Crystal, Space group, Case, Theory, Remark, Average volume per atom [Å³/atom]
rhombohedral Sn4MgS5, R-3m, -, MACE-MPA-0 (machine-learned potential), -, 23.8
In2Ga2AlSb5, Imm2, -, LDA, -, 30.1
rhombohedral Ca4N2ClI, R-3m, -1.2% biaxial strain in the (11-20) plane, PBEsol, -, 19.9
wurtsalt ZnZrN2, -, at 2.5 GPa, WC, -, 11.9
tetragonal Ta3In, P4/mmm, -, PBEsol, -, 18.4
NbIrCo, P63/mmc, +2.4% uniaxial strain along [11-20], PET-OMat-S (machine-learned potential), -, 14.3
orthorhombic HgBe3S2Se2, Pmm2, -1.6% biaxial strain in the (001) plane, LAK, -, 18.5
orthorhombic In4AlPAs4, Imm2, +2% uniaxial strain along [100], HSEsol, -, 26.2
tetragonal Mg2LaNbO6, I4/m, -, PBEsol, -, 13.7
tetragonal CsCuGe2, P42/mmc, -, PBEsol, doubtful: it relaxed to a cell whose proportions differ from the given one's by over 8%, 47.0
BaSr5SSe3Te2, Cm, -, r²SCAN+D4, -, 33.2
rhombohedral Cd4SSe2Te, R3m, +1% biaxial strain in the (10-10) plane, r2SCAN, -, 29.7
LiLu2NbO6, R3, -, AM05, -, 12.7
monoclinic MgPd2Au, C2/m, -, r²SCAN+D3(BJ), -, 15.5
Zr3NbPd8, C2/m, -, r2SCAN, -, 16.8
orthorhombic BaAlNiGe2, F222, -, PET-OMat-S (machine-learned potential), doubtful: it relaxed to a cell whose proportions differ from the given one's by over 8%, 21.5
CaPtSiGe2, I4mm, +2.4% biaxial strain in the (110) plane, SCAN, -, 19.1
orthorhombic Na2GeBr4, Cmmm, -, PBEsol, -, 29.2
cubic Ca3AlO, Pm-3m, +0.5% uniaxial strain along [110], HSE06, "doubtful: the k-mesh, or the interpolation on it, may be too coarse", 22.7
tetragonal TiIr5P, P4/mmm, -, vdW-DF-C09, -, 14.3
tetragonal K2Cd2F4BrCl, I4mm, -, vdW-DF3-opt2, -, 22.0
trigonal CsSnO6I, P312, -, HSE06, -, 18.5
monoclinic VMoGe4, C2/m, -, r2SCAN, -, 14.8
Li2GeMoN4, I-4, +1% biaxial strain in the (001) plane, r2SCAN, -, 12.0